Compound & Symmetry & Case & Functional & Frequency ω at which the normalized cumulative κ$_L$ of 100 nm grains reaches 50% [cm^-1] & Frequency ω at which the normalized cumulative κ$_L$ of 100 nm grains reaches 90% [cm^-1] \\
\hline
VSbO5 & C2/c & at 300 K & DFT (r2SCAN) & 84 & 263 \\
Ca3Ga2Ge3O12 & Ia-3d & at 300 K & DFT (r2SCAN) & 91 & 210 \\
La$_2$MgMnO$_6$ & R$\bar{3}$, #148 & 300 K & r²SCAN+U & 105 & 417 \\